Computed values

compound & space group & case & functional & remark & result \\
\hline
BaTa2Se2S4 & Cm & at 0.5 GPa & HSE & - & largest Ta–ligand distance in the first coordination shell 2.829 Å; relative volume change -1.148 % \\
boron oxide-I & - & - & LDA & - & CBM effective mass 1.54 m₀ \\
TlCu2InCl6 & R-3 & - & PET-OMat-S (machine-learned potential) & - & V/N 29 Å³/atom \\
K2ZrCu2S4 & C2/m & - & r²SCAN & - & E$_{form}$ -1.3 eV/atom \\
hexagonal Ta-Nb-Pd compound TaNbPd$_{6}$ & P$\bar{6}$m2 & - & r²SCAN & - & a-axis length 5.507 Å; c lattice constant 4.648 Å; density 12.41 g cm⁻³; average distance from each atom to its closest neighbor 2.736 Å; shortest bond length from Pd to its first coordination sphere 2.729 Å; largest Pd–ligand distance in the first coordination shell 2.823 Å \\
Ga6NP4As & P3m1 & - & GFN1-xTB (tight binding) & - & second-order elastic constant C$_{44}$ 28.98 GPa; Voigt-Reuss-Hill Poisson ratio ν$_{VRH}$ 0.281; empirical Vickers hardness estimate 5.329 GPa; longitudinal sound speed in the polycrystalline material 5.309 km/s; S-wave velocity of the polycrystalline material 2.929 km/s; Θ$_{D}$ (elastic) 350.9 K \\
triclinic C$_{34}$H$_{44}$ & P$\bar{1}$ & external pressure of 4.5 GPa & HSE06+D3 & - & CBM effective mass 1.91 m₀ \\
tetragonal SiPd$_{2}$ & I4/mmm & [100], [001] shear strain component = +1.12% & WC & doubtful & mean magnitude of the group velocity on the Fermi surface 7.950 10⁵ m/s \\
Pd5AuBi4 & Immm & - & PET-OMat-S (machine-learned potential) & - & V/N 22 Å³/atom \\
Cu2ZnGeTe4 & Fmm2 & - & SevenNet-l3i5 (machine-learned potential) & - & V/N 28 Å³/atom \\
Sn2Si2CGe3 & Cmm2 & - & PET-OMAD-S (machine-learned potential) & - & E$_{form}$ 0.3 eV/atom \\
tetragonal chromium platinum phosphide (CrPt$_{5}$P) & P4/mmm & - & OFR2 & doubtful: it includes the strain energy of another functional's geometry & E$_{form}$ -0.3 eV/atom \\